Task: estimate the r2SCAN with independent particles and G0W0's gap, at 589 nm result for TiSn2O6 (P42/mnm) (gap: G0W0, wavelength: 589, thickness: 500).
Answer: index of refraction at λ = 589 nm (if hν is below the direct bandgap) 2.09 and birefringence at 589 nm (if below the direct band gap) 0.119

Q: What does r2SCAN+U with independent particles and HSE06's gap, at 589 nm give for Mg<sub>3</sub>NiO<sub>4</sub> (Pm-3m, cubic) (gap: HSE06, wavelength: 589, thickness: 500)?
A: The index of refraction at λ = 589 nm (if hν is below the direct bandgap) is 1.85 and the birefringence at 589 nm (if below the direct band gap) is 0.000.